Computed values

Pu3Al (Pm-3m, cubic)
functional: r²SCAN
net magnetic moment μ: 4.4 μB/atom

PdSeS (P212121, orthorhombic)
functional: HSE
calculated band gap: 0.8 eV
observed: PdSeS (PdS2 type): band gap = 0.65 eV

Sr3CaTi4O12 (C2, monoclinic), (31-1) slab
functional: r²SCAN
surface energy per unit area: 1.2 J m-2

Li2CdGeO4 (Pmn21, orthorhombic)
functional: HSE06, with r2SCAN's spin-orbit correction
calculated absorber energy bandgap (Eg) in the photodiode: 4.20 eV